DFT results

Q: What does RPBE ΔSCF on r²SCAN+rVV10 geometries give for a surface Ru atom (bonded to 3 H and 9 Ru, and to Al of the adsorbate; 0.1 Å above the adsorbate-free surface's top heavy atom) beside intact adsorbed Al(NMe2)3 on Ru(0001) fully covered with fcc-site H (coverage 0.99 × 10¹⁴ cm⁻²) (remark: its lab check passed, but had no case like this; a bond of the surface opens)?
A: The Ru 3d5/2 BE (vs. EF, one-point calibration to experiment) is 279.87 eV and the Ru 3d5/2 core-level shift with respect to the substrate line is -0.13 eV.

Task: estimate the PBEsol ΔSCF on r²SCAN+rVV10 geometries result for a surface Ru atom (bonded to 6 Al and 4 Ru, and to Ru of the adsorbate; 0.1 Å above the adsorbate-free surface's top heavy atom; Ru-Al 2.56 to 2.66 Å, Ru-Ru 2.97 to 3.07 Å, Ru-adsorbate Ru 2.35 Å) beside intact adsorbed (benzene)(1,3-cyclohexadiene)ruthenium on bare RuAl (110) substrate (coverage 1.00 × 10¹⁴ cm⁻²) (remark: its lab check passed, but had no case like this; partly dissociated, with a bond stretched by over 18%; its calibration, in a metal, may not carry over; at best metastable, as a reacted form is lower).
Answer: Ru 3d5/2 BE (vs. EF, one-point calibration to experiment) 279.08 eV

Q: What does PBEsol ΔSCF on r²SCAN+rVV10 geometries give for a Ru atom (bonded to 7 C, and to N and Si of the surface) of intact adsorbed Ru(EtCp)2 on bare β-Si3N4(0001) (coverage 0.67 per nm²) (remark: its lab check passed, but had no case like this; the surface is metastable, as it has a lower form; partly dissociated, with a bond stretched by over 18%; its calibration, in a metal, may not carry over; less sure for a transition metal in a compound)?
A: The BE(Ru 3d5/2) relative to E_vac of the surface prior to adsorption (single-line experimental calibration) is 286.31 eV.